Simulation summary

[r²SCAN ΔSCF on r²SCAN+rVV10 geometries] hydroxylated monoclinic HfO2(001) surface (7.6 bridging OH/nm²), surface Hf atom (bonded to 6 O, and to Cl of the adsorbate; 1.1 Å below the adsorbate-free surface's top heavy atom) beside the adsorbed product of the step O-H* + Si2Cl6 → O-Si(SiCl3)Cl2* + HCl (SiCl3 = trichlorosilyl), surface coverage 0.95 nm⁻² (remark: its lab check passed, but had no case like this; the product may have lower forms; less sure for a transition metal in a compound): XPS chemical shift of Hf 4f7/2 from the substrate component = -0.11 eV, initial-state contribution to the Hf 4f7/2 core-level shift relative to the substrate peak = -0.23 eV, screening component of the substrate-referenced hafnium 4f7/2 binding-energy shift = 0.12 eV
[r²SCAN+rVV10//rev-vdW-DF2] reaction MoCp(CO)2(NO)* + O* → MoCp(CO)(NO)* + CO2* on Mo(110) precovered with 11.4 O per nm², slab area 1.75 × 10⁻¹⁴ cm² per cell (remark: the same calculation in rev-vdW-DF2 missed its lab check on clean surfaces' barriers; the layer has a lower arrangement that the search missed; the layer rearranges into a higher form than its reference, and a lower one may exist; the clean surface's cell may differ in width; the clean surface's value is doubtful): difference in gas-referenced transition-state energy between the covered and clean surfaces (covered − clean) = 3.92 eV
[HSE06 on r²SCAN geometries] amorphous phase of InGaZnO4 (270 K/ps quench), O atom (bonded to 1 In and 2 Ga; 3.13 Å from the defect) at an O vacancy (charge +2; the missing O was bonded to 1 In, 1 Ga and 1 Zn; nearest metals Zn at 1.9 Å, In at 2.2 Å, Zn at 2.5 Å, Ga at 3.1 Å and Zn at 3.4 Å) (remark: such values missed their lab check; a learned potential made the glass; includes a lasting rearrangement of the glass; the sign means little, as η is near 1): ¹⁷O quadrupole coupling constant (C_Q) = -2.80 MHz
[PBEsol on r²SCAN geometries] an extra B atom in amorphous Ta36Si14N50, relaxed from the largest voids, mean over sites (remark: not checked against measurements; a learned potential made the glass; the glass settled further at some sites; an estimate, as the glass settled further at some sites): insertion energy relative to bulk B = -0.15 eV
[r²SCAN on PBEsol geometries] Al3Sc (scandium trialuminide) (space group No. 221), randomly placed Ru atoms on Al sites, 2.9 defects per 100 lattice sites, i.e. 4% of the Al sublattice: approximate Sc share of the projected DOS at the Fermi level = 58 %, approximate Al share of the projected DOS at the Fermi level = 24 %, approximate Ru share of the projected DOS at the Fermi level = 18 %
[DFT-HSE06] quartz (silica) (space group No. 154), nearest-neighbor Al_Si–Li_i pair, charge -1, spin 1/2, about C1 symmetry, nucleus: Al with 4 O at 1.70 to 1.76 Å and 1 Li at 2.56 Å, part of the defect, 5.06 Å from the atom with the most spin (remark: this charge is never the stable one; the isotropic part lacks core polarization): isotropic hyperfine parameter a for ²⁷Al = 0.21 MHz, ²⁷Al dipolar hyperfine coupling b (A∥ = a_iso + 2b) = 0.17 MHz
[r²SCAN+rVV10 on rescaled r²SCAN geometries] MoP (molybdenum phosphide) (space group No. 187), Cl trapped at a vacancy of Mo, 2 Mo and 6 P around the chlorine atom (remark: not checked against measurements): interstitial Cl–vacancy binding energy without zero-point correction (positive = attractive) = 3.69 eV, zero-point-corrected vacancy binding energy E_bind of interstitial Cl (ZPE from r2SCAN, positive when binding is favorable) = 3.71 eV
[PBEsol on HSE06 geometries] film of ZrO2 on SiO2-covered Si(001), interstitial H (charge -1; 2.7 Å into the amorphous SiO2 from the SiO2/ZrO2 interface nearest the channel's upper face; nearest its centre are H at 0.0 Å, Zr at 1.8 Å and O at 2.7 Å) in a stack (remark: atoms' shifts narrowly missed their lab check; one small model of the interface): initial-state Zr 3d binding energy shift due to the defect, for a single atom 1.8 Å from the defect centre = -0.86 eV, initial-state contribution to the defect-induced O 1s binding-energy shift ΔEB of an individual atom 2.7 Å from the defect center (algebraically lower of 2 distinct shifts at that distance) = -0.61 eV, initial-state O 1s core-electron binding energy shift (ΔCEBE) induced by the defect on one atom lying 2.7 Å from its centre, the higher in value of 2 classes at that radius = -0.30 eV, initial-state O 1s binding energy shift due to the defect, for a single atom 2.8 Å from the defect centre = -0.29 eV, initial-state O 1s binding energy shift due to the defect, for a single atom 3.1 Å from the defect centre = 0.10 eV, initial-state Si 2p binding energy shift due to the defect, for a single atom 3.4 Å from the defect centre = -0.29 eV
[r²SCAN+rVV10] GaMe3 adsorbed on fluorinated hexagonal La2O3(0001), with 15.0 F per nm², adsorbed without dissociation, 0.83/nm² (remark: one of several forms of this termination; the surface is metastable, as it has a lower form): shortest bond from adsorbate C to surface La = 2.99 Å, shortest bond from adsorbate Ga to surface F = 2.13 Å, largest change in d(Ga–C) from the free to the adsorbed molecule = 0.042 Å
[optB88-vdW//rev-vdW-DF2] the reaction N(CH3)2* → CH3NCH2* + H* on Si-terminated Mo3Si(110) precovered with 8.9 C per nm², 1.35 nm² cell (remark: not checked against measurements; the surface itself rearranges; may include a further rebuilding of the surface): reaction energy E_rxn, non-interacting separate adsorbates = 0.46 eV
[r²SCAN+rVV10//rev-vdW-DF2] reaction 1/2 [ScCl3]2(g) + 4 SiH3N(CH3)2(g) → ScSi(s) + 4 CH3NCH2(g) + 3 SiH3Cl(g) + 7/2 H2(g) (remark: this method missed its lab check, putting depositions too far uphill): electronic energy change of the reaction, ΔE = 7.80 eV, reaction free energy ΔG(T = 200 °C, pi = 1 bar for each gas) = 3.32 eV, reaction free energy ΔG(T = 300 °C, pi = 1 bar for each gas) = 2.55 eV, reaction free energy ΔG(T = 400 °C, pi = 1 bar for each gas) = 1.78 eV
[rev-vdW-DF2] P absorbed interstitially just under the Al-terminated Al3Ti(110) surface, 1.4 P/nm², most stable site at a depth of 2.15–5 Å (remark: metastable, as a structure with a displaced host atom lies over 1 eV lower): height h of P above the top atoms of the bare surface = -3.91 Å, minimum P–Al interatomic distance = 2.28 Å, minimum P–Ti interatomic distance = 2.72 Å, q_Bader(P) = -2.81 e
[RPBE on r²SCAN geometries] OsAl (space group No. 221), dissolved Li, Δμi ≤ 0 and vacancy E_f ≥ 0 as the only bounds on the rich limits, no limits from other compounds (remark: the same calculation in r2SCAN missed its lab check; this route is in doubt): activation energy for Os-vacancy-mediated diffusion at equilibrium under Os-rich conditions, referenced to the most stable site = 3.76 eV, activation energy for Al-vacancy-mediated diffusion at equilibrium under Os-rich conditions, referenced to the most stable site = 5.98 eV, activation energy for Os-vacancy-mediated diffusion at equilibrium under Al-rich conditions, referenced to the most stable site = 3.04 eV, activation energy for Al-vacancy-mediated diffusion at equilibrium under Al-rich conditions, referenced to the most stable site = 8.15 eV
[r²SCAN+rVV10] a shorted capacitor of polar (Pca21) Hf0.5Zr0.5O2 (001) between RuAl(110) electrodes, 8 cation planes thick, ordered alloy, CsCl-type RuAl strained to fit the film, abrupt single-domain model, polarization counted from cubic fluorite, with 1 O added for each outermost cation at its top interface, polarized toward the top interface (remark: the same calculation in HSE06 missed its lab check): conduction-band offset from the electrode Fermi level (P away from the interface) = 1.62 eV, Φn (P pointing toward the interface) = 1.53 eV, Φp (P pointing away from the interface) = 3.00 eV, depth of the valence-band maximum below the electrode Fermi level (P toward the interface) = 3.08 eV
[DFT-r2SCAN] NbN (niobium nitride) (space group No. 187), carbon hopping between interstitial positions, minimum-energy state with C replacing and expelling an N atom, at the highest saddle for diffusion within the (001) plane, 2 N around C (remark: rough, from a coarse k-mesh): V_rel = 6.9 Å³
[RPBE] Co (cobalt) (space group No. 225), He trapped at a vacancy, ferromagnetically ordered (remark: not checked against measurements): log10 of the vacancy concentration per host atom required to trap 50% of the He at 100 °C = -33.2, log10 of the vacancy concentration per host atom required to trap 50% of the He at 400 °C = -18.3, log10 of the vacancy concentration per host atom required to trap 50% of the He at 800 °C = -11.5